Calculated properties

Q: What does DFT-r2SCAN give for Sn₇Ge₄Si [P3m1, no. 156] (+2.4% biaxial strain parallel to (0001))?
A: The relative change in the (0001) interplanar spacing is -1.171 %.

Task: estimate the DFT-PBEsol result for GaAl₅N₅P [P3m1, no. 156] (+1% biaxial strain parallel to (0001)).
Answer: relative change in the (0001) interplanar spacing -0.622 %

Task: estimate the DFT-r2SCAN result for ordered Sn₀.₂₅Si₀.₇₅ [R-3m, no. 166] (-1.5% biaxial strain parallel to (0001)).
Answer: relative change in the (0001) interplanar spacing 0.636 %

Task: estimate the DFT-r2SCAN result for Al₃As₂Sb [P3m1, no. 156] (-1% biaxial strain parallel to (0001)).
Answer: relative change in the (0001) interplanar spacing 0.492 %